Simulation summary

r2SCAN molecular dynamics predicts that one impact of a neutral 25 eV Xe atom on non-crystalline SiO2 with F, in reconstructed form (normal incidence, impact line 0.56 Å from a F atom 1.4 Å below the top and 0.92 Å from a Si atom 2.3 Å below the top, slab at 0 K) (remark: not checked against measurements; the slab is thin for this impact; one trajectory, not a mean; a learned potential made the glass) has a number of the slab's bonds left broken (between the atoms that remain, after relaxing) of 1 and a number of new bonds in the slab (between the atoms that remain, after relaxing) of 2.
r2SCAN molecular dynamics predicts that one impact of a neutral 15 eV Ar atom on Mo(110) with 0.5 ML O in threefold hollows, (2×1) (incident along the normal, on a line that passes 0.97 Å from Mo 0.1 Å below the top and 1.70 Å from Mo at the top, slab at 0 K) (remark: not checked against measurements; one trajectory, not a mean) has a number of the slab's bonds left broken of 0.00.
r2SCAN molecular dynamics gives one impact of a neutral 35 eV Ar atom on non-crystalline Al2O3 with F, in reconstructed form (normal incidence, b(F) = 1.32 Å and b(Al) = 1.45 Å, with F 0.7 Å above and Al 0.5 Å below the top, T_s = 0 K) (remark: not checked against measurements; one trajectory, not a mean; a learned potential made the glass) a number of the slab's bonds left broken (between the atoms that remain, after relaxing) of 3 and a number of new bonds in the slab (between the atoms that remain, after relaxing) of 4.